Calculated properties

Formula, Symmetry, Case, Method, Result
tetragonal SnPt₆Co, P4/mmm, +1% biaxial strain in the (001) plane, N12, mean density of states in a window of roughly ±0.2 eV centred on EF 1.143 states/eV per atom; spin polarization ratio near the Fermi energy -31.97 %; highest spin magnetic moment among all atomic sites 2.001 μB; strain-induced change in total energy 2.224 meV atom⁻¹; average in-plane stress (tensile positive) 1.994 GPa
tetragonal HgSn₂S₃, I4/mmm, -, rVV10, mean density of states in a window of roughly ±0.2 eV centred on EF 0.321 states/eV per atom; Hill-averaged shear modulus GH 18.01 GPa; Hill-averaged Young's modulus 48.85 GPa; elastic stiffness constant C11 90.76 GPa; elastic stiffness constant C12 49.60 GPa; elastic stiffness constant C13 37.76 GPa
rhombohedral InSc₂O, R-3m, -, GGA-PBEsol, mean density of states in a window of roughly ±0.2 eV centred on EF 0.297 states/eV per atom; ⟨vF⟩ 5.030 10⁵ m/s
tetragonal Ga₂CuRh₂MnTi₂, P-4m2, -, HSE, mean density of states in a window of roughly ±0.2 eV centred on EF 0.242 states/eV per atom; Hill-averaged shear modulus GH 94.55 GPa; Hill-averaged Young's modulus 244.1 GPa; elastic stiffness constant C11 333.3 GPa; elastic stiffness constant C12 104.0 GPa; elastic stiffness constant C13 151.5 GPa